Simulation summary

Within SevenNet-0 (machine-learned potential), TaMoRuIr₅ in Pmm2 is found to have a bulk modulus B0 of 314 GPa.

Within MACE-MPA-0 (machine-learned potential), Ce₂CuO₄ in I4/mmm is found to have a bulk modulus B0 of 141 GPa.

BaSrS2O8 in P-3m1 was studied in GGA-PBEsol, where its bulk modulus B0 equals 53 GPa.

V₅MnFe₄ in P4/mmm was studied in SevenNet-l3i5 (machine-learned potential), where its bulk modulus B0 equals 196 GPa.

PbVO3 in P21/m was studied in MACE-MPA-0 (machine-learned potential) (remark: doubtful: it relaxed to a cell whose proportions differ from the given one's by over 8%), where its bulk modulus B0 equals 37 GPa.

Mg₈Ag₆AlSn in I4/mmm was studied in PET-OMAD-S (machine-learned potential) (remark: doubtful: it relaxed to a cell whose proportions differ from the given one's by over 8%), where its bulk modulus B0 equals 61 GPa.

Within PET-OMat-S (machine-learned potential), Fe₄RhPd₃ in P4/mmm is found to have a bulk modulus B0 of 142 GPa.

Au₂Pt₇ in P3̄1m was studied in HSE, where its bulk modulus B0 equals 242 GPa.

GaGeS3 in P-31m was studied in r2SCAN+D3(BJ), where its bulk modulus B0 equals 40 GPa.

Within MACE-MPA-0 (machine-learned potential), Re₃ZrS₄Te₄ in R3m is found to have a bulk modulus B0 of 56 GPa.

Cd2SbCl in R3m was studied in GGA-PBEsol, where its bulk modulus B0 equals 28 GPa.

Li2CdMg in F-43m was studied in GGA-PBEsol, where its bulk modulus B0 equals 32 GPa.

Mn₂Co₃Si in P6₃/mmc was studied in PET-OMat-S (machine-learned potential), where its bulk modulus B0 equals 128 GPa.

Within MACE-MPA-0 (machine-learned potential), V₂Rh₂In in I4/mmm is found to have a bulk modulus B0 of 153 GPa.

Within PET-OMat-S (machine-learned potential), IrNiCu₂ in C2/m is found to have a bulk modulus B0 of 195 GPa.

ordered Mo₃Sn₀.₅Si₀.₅ in P4/mmm was studied in r²SCAN, where its bulk modulus B0 equals 235 GPa.

Ti₄PbSiN₂ in P6̄m2 was studied in r²SCAN, where its bulk modulus B0 equals 158 GPa.

ScCr₂AlO₆ in R3 was studied in rigid-ion Morse (force field), where its bulk modulus B0 equals 240 GPa.

Within GGA-PBEsol, VAg₆In in P4/mmm (remark: not the ground state) is found to have a bulk modulus B0 of 111 GPa.

TaW₂ in Fd3̄m was studied in GGA-PBEsol, where its bulk modulus B0 equals 273 GPa.

MgSc₂Fe in P4/mmm was studied in r²SCAN, where its bulk modulus B0 equals 71 GPa.

Within r2SCAN+D3(BJ), OsO₄ in I4̄2m is found to have a bulk modulus B0 of 14 GPa.

Within PET-OMat-S (machine-learned potential), V₂Te in C2/m is found to have a bulk modulus B0 of 93 GPa.

Within MACE-MPA-0 (machine-learned potential), Ir₃Co₄Pt in P4mm is found to have a bulk modulus B0 of 270 GPa.